At the PET-OMat-S (machine-learned potential) level, HgLi4Na2Pb [P4/mmm, tetragonal] (remark: doubtful: the cell and its end members may not have kept one structure) shows a ΔH_mix relative to Li2NaPb (Fm-3m) and Li2NaHg (Fm-3m) of 5.461 meV/atom.